Calculated properties

AlB₃As₄ (space group Imm2, #44)
functional: PBE+D3(BJ)
theoretical density: 3.910 g/cm³
mean nearest-neighbour (NN) spacing: 2.011 Å
unit-cell parameter a: 3.515 Å
unit cell dimension b: 13.86 Å
cell length c: 6.264 Å
mean first-shell distance ⟨R⟩ for the As site: 2.013 Å

TaMoO4 (space group Cmmm)
functional: MACE-MPA-0 (machine-learned potential)
arithmetic mean of the Voigt and Reuss shear moduli: 72.30 GPa
E_VRH: 195.3 GPa
VRH Poisson's ratio: 0.351
vL (polycrystal): 6.444 km s⁻¹
aggregate shear-wave velocity VS: 3.090 km s⁻¹
θD from the mean sound velocity: 446.2 K

In2BSb2As (space group Imm2)
functional: r2SCAN
mean atomic volume: 26.6 Å^3/atom

BeBrCl (space group Pbam, #55), -2% axial strain in the [001] direction
functional: MACE-MPA-0+D3(BJ) (machine-learned potential)
mean atomic volume: 25.0 Å^3/atom

ZnCdSSe (space group Pm, #6), +2% axial strain in the [010] direction
functional: PBEsol
hole conductivity effective mass (directional harmonic mean): 0.249 m0

ordered MgS₀.₂₅Se₀.₇₅ (space group P3m1, #156)
functional: PET-MAD-S 1.6 (machine-learned potential)
mean atomic volume: 25.4 Å^3/atom

Mn₂Fe₂Co (space group Cm, #8), +2.4% isotropic strain within the (001) plane
functional: SevenNet-l3i5 (machine-learned potential)
E_strain: 4.840 meV atom⁻¹
mean biaxial stress (tension positive): 2.331 GPa

ordered KCl₀.₇₅Br₀.₂₅ (space group Pmmm, #47)
functional: PET-MAD-S 1.6 (machine-learned potential)
mean atomic volume: 28.0 Å^3/atom